First-principles data

Q: What does PBE give for Li2NbO6Ta (R-3) (+3.6% biaxial strain in the (0001) plane)?
A: The theoretical minimum direct band gap is 2.764 eV.